DFT results

Within r2SCAN + spin-orbit coupling, electrons in α-GeSe (Pnma) (remark: The undoped crystal's own electrons and holes change the coefficient by 10 μV/K or more up to 10¹⁸ per cm³ at 900 K, and the second set's often at heavier doping and lower temperature too. Those values hang on the gap, and on giving electrons and holes the same relaxation time. r2SCAN usually makes a gap too narrow. HSE06 gives these bands a gap of 1.34 eV) is found to have a 600 K Seebeck coefficient when doped to 1e+18 carriers per cubic centimeter of -592 μV K⁻¹, a 600 K Seebeck coefficient when doped to 1e+19 carriers per cubic centimeter of -397 μV K⁻¹, a 600 K Seebeck coefficient when doped to 1e+20 carriers per cubic centimeter of -225 μV K⁻¹ and a 600 K Seebeck coefficient when doped to 1e+21 carriers per cubic centimeter of -87 μV K⁻¹. Within r2SCAN+rVV10, Ag2InAlTe4 (I-4, No. 82) is found to have an average on-site force constant of Ag of 51 N/m, an average on-site force constant of In of 115 N/m, an average on-site force constant of Al of 133 N/m and an average on-site force constant of Te of 115 N/m. Ba2MnZrO6 (Fm-3m, No. 225) (600 K) was studied in r2SCAN+U, where its phononic part of the thermal conductivity equals 5.2 W/(m·K), its phonon thermal conductivity of the isotopically pure crystal equals 5.2 W/(m·K), its phonon thermal conductivity for a grain size of 100 nm equals 3.8 W/(m·K), its thermal diffusivity of the lattice equals 1.8 mm²/s, its ρc_v equals 2.96 MJ/(m³ K) and its heat-capacity-weighted relative anharmonic linewidth (% of phonon frequency) equals 3.6. Within r2SCAN, AgScHfS4 (Imma, No. 74) (300 K) is found to have a phonon frequency below which 50% of the heat is carried of 36 cm⁻¹ and a phonon frequency below which 90% of the heat is carried of 128 cm⁻¹. Within r2SCAN + spin-orbit coupling, holes in HgCdTe2 (P-4m2, No. 115) (remark: The undoped crystal's own electrons and holes change the coefficient by 10 μV/K or more up to 10¹⁸ per cm³ at 300 K, up to 10¹⁹ at 600 K and up to 10¹⁹ at 900 K, and the second set's often at heavier doping and lower temperature too. Those values, of which some even have their sign reversed, hang on the gap, and on giving electrons and holes the same relaxation time. r2SCAN usually makes a gap too narrow. HSE06 gives these bands a gap of 0.45 eV) is found to have a 300 K Seebeck coefficient when doped to 1e+18 carriers per cubic centimeter of 170 μV K⁻¹, a 300 K Seebeck coefficient when doped to 1e+19 carriers per cubic centimeter of 249 μV K⁻¹, a 300 K Seebeck coefficient when doped to 1e+20 carriers per cubic centimeter of 95 μV K⁻¹ and a 300 K Seebeck coefficient when doped to 1e+21 carriers per cubic centimeter of 29 μV K⁻¹. Within r2SCAN+rVV10, BaIn2Te4 (Cccm, No. 66) is found to have an average on-site force constant of Ba of 50 N/m, an average on-site force constant of In of 114 N/m and an average on-site force constant of Te of 84 N/m. Sr2FeGaO5 (Cmc2_1, No. 36) was studied in r2SCAN+U, where its Sr RMS displacement per axis at 298 K equals 0.082 Å, its Fe RMS displacement per axis at 298 K equals 0.078 Å, its Ga RMS displacement per axis at 298 K equals 0.074 Å and its O RMS displacement per axis at 298 K equals 0.088 Å. VO2 (Pbca, No. 61) was studied in r2SCAN+U (remark: without LO-TO splitting), where its highest Γ-point phonon frequency equals 843 cm⁻¹. Measurements on VO2 (low-temperature phase, P21/c) find a highest zone-centre phonon of 710 cm⁻¹ (infrared-active, E perpendicular to a_m, infrared spectroscopy). Within r2SCAN+rVV10 and r2SCAN, RhTe6Br3 (R-3c, No. 167) is found to have an average energy of the polar longitudinal-optic modes of 15 meV. Within r2SCAN + spin-orbit coupling, mobile electrons in C4H12N12Na2O6 (C2/m, No. 12) (remark: The electrons are so heavy that they may hop rather than move in bands, which the calculation assumes) is found to have a 900 K Seebeck coefficient when doped to 1e+18 carriers per cubic centimeter of -753 μV K⁻¹, a 900 K Seebeck coefficient when doped to 1e+19 carriers per cubic centimeter of -555 μV K⁻¹, a 900 K Seebeck coefficient when doped to 1e+20 carriers per cubic centimeter of -356 μV K⁻¹ and a 900 K Seebeck coefficient when doped to 1e+21 carriers per cubic centimeter of -143 μV K⁻¹. Within r2SCAN, Cd2Si2AsP3 (C2, No. 5) (600 K) is found to have a phonon frequency below which 50% of the heat is carried of 33 cm⁻¹ and a phonon frequency below which 90% of the heat is carried of 81 cm⁻¹. Within r2SCAN + spin-orbit coupling, mobile electrons in AgPSe (Pnma, No. 62) (remark: The undoped crystal's own electrons and holes change the coefficient by 10 μV/K or more up to 10²⁰ per cm³ at 300 K, up to 10²¹ at 600 K and up to 10²¹ at 900 K, and the second set's often at heavier doping and lower temperature too. Those values hang on the overlap, and on giving electrons and holes the same relaxation time. r2SCAN can close a real gap. HSE06 gives these bands a gap of 0.02 eV) is found to have a 300 K Seebeck coefficient when doped to 1e+18 carriers per cubic centimeter of -33 μV K⁻¹, a 300 K Seebeck coefficient when doped to 1e+19 carriers per cubic centimeter of -34 μV K⁻¹, a 300 K Seebeck coefficient when doped to 1e+20 carriers per cubic centimeter of -40 μV K⁻¹ and a 300 K Seebeck coefficient when doped to 1e+21 carriers per cubic centimeter of -32 μV K⁻¹.